First-principles data

* Ti2TaPd3Ge3 (space group Amm2), +3% biaxial strain in the (100) plane: GGA-PBE average DOS within approximately ±0.2 eV of the Fermi level 0.583 states/eV per atom, strain energy 15.58 meV/atom, average in-plane stress (tensile positive) 4.451 GPa
* VSnS4 (space group P2/m): LDA average DOS within approximately ±0.2 eV of the Fermi level 0.512 states/eV per atom, spin polarisation in the vicinity of the Fermi level 27.63 %, maximum site-projected spin moment 0.482 Bohr magnetons
* breithauptite (NiSb): LDA (VWN) average DOS within approximately ±0.2 eV of the Fermi level 0.551 states/eV per atom, Fermi-surface average of vF 5.956 10⁵ m/s
* Au2AgGe (space group Amm2): optB86b-vdW average DOS within approximately ±0.2 eV of the Fermi level 0.355 states/eV per atom
* Li4CaCdGe2 (space group R-3m), +2% biaxial strain in the (0001) plane: GGA-PBE average DOS within approximately ±0.2 eV of the Fermi level 0.244 states/eV per atom, strain energy 3.117 meV/atom, average in-plane stress (tensile positive) 1.435 GPa
* Mg2PtPd (space group Fm-3m), +1% uniaxial strain along [111]: rSCAN average DOS within approximately ±0.2 eV of the Fermi level 0.346 states/eV per atom, Fermi-surface average of vF 8.149 10⁵ m/s, strain energy 0.881 meV/atom, uniaxial stress (tension positive) 1.801 GPa
* Al4N2AsSb (space group P-42m): rSCAN average DOS within approximately ±0.2 eV of the Fermi level 0.224 states/eV per atom
* Be5Zr (space group P6/mmm): GGA-PBE average DOS within approximately ±0.2 eV of the Fermi level 0.252 states/eV per atom
* TiW4 (space group Fmmm), -1.6% biaxial strain in the (001) plane: GGA-PBEsol average DOS within approximately ±0.2 eV of the Fermi level 0.676 states/eV per atom, strain energy 13.48 meV/atom, average in-plane stress (tensile positive) -8.619 GPa
* HfMoN2 (space group P-6m2), -0.75% biaxial strain in the (0001) plane: BLYP average DOS within approximately ±0.2 eV of the Fermi level 0.614 states/eV per atom, Fermi-surface average of vF 2.650 10⁵ m/s
* InPb (space group C2/m): PBE+D3 average DOS within approximately ±0.2 eV of the Fermi level 0.459 states/eV per atom, Fermi-surface average of vF 10.74 10⁵ m/s
* CrB4 (space group Immm): GGA-PBEsol average DOS within approximately ±0.2 eV of the Fermi level 0.101 states/eV per atom